{"compound": "ZnO (zinc(II) oxide)", "system": "N_i center, charge 0, spin 1/2, about Cs symmetry, nucleus: Zn with 4 O at 1.93 to 1.97 Å, 2.69 Å from the atom with the most spin, mean of 2 alike", "method": "r2SCAN on HSE06 geometries", "⁶⁷Zn electric quadrupole coupling e²qQ/h [MHz]": 25.9, "spin density integrated over the atom's Voronoi cell [electrons]": 0.014}